Simulation summary

Formula; Symmetry; System; Theory; Remark; Result
sodium gallium tin phosphide NaGa₃SnP₄; P3m1; -; HSE; -; volume 22 Å³/atom
YAlTeO6; P312; (20-21) surface; r²SCAN; may be polar; surface energy 1.6 J/m2
scandium niobium beryllium silicide Sc₃NbBe₄Si₄; P3̄m1; (011̄3) face; r²SCAN; -; work function 4.0 eV
mercury rhenium oxide Hg₂ReO₅; P1̄; (101) face; r²SCAN; -; surface energy 0.2 J/m2
scandium zirconium nitride Sc₃ZrN₄; Pm3̄m; -; r²SCAN; -; "density 5.09 g/cm³; energy above competing phases -5 meV/atom; cohesive energy 6.77 eV/atom; states at Fermi level 0.13 per eV per atom"
Hf₃ZrNb₂Al₂ intermetallic; Pm; -; r2SCAN, at 300 K with vibrations; -; volume at 300 K with vibrations by r2SCAN 19.57 Å³ per atom
AuInBiAs; P-3m1; -; optB86b-vdW; -; volume 34 Å³/atom
yttrium aluminum sulfide Y₄AlS₃; Pm3̄m; spin-orbit: if heavy; r²SCAN; -; resistivity at 300 K of a square wire 8 nm wide in r2SCAN, with any correction for spin-orbit coupling 41.7 μΩ cm
NaLiB₂C₂; P6₃/mmc; -; r²SCAN; -; electronic permittivity by r2SCAN 8.57
Sc₂NS; P6₃/mmc; -; r²SCAN; -; bulk modulus 149 GPa
Hf₂O₃Se; P2₁; -; r²SCAN; -; electronic permittivity by r2SCAN 5.92
Sc₃MgZr₄CrTc₁₅; P3m1; -; r²SCAN; -; "largest atomic moment 2.30 μB; magnetisation 0.05 T; size of the spin polarisation at Fermi level 4 %; lead of parallel spins over the best other order 8.4 meV per magnetic atom"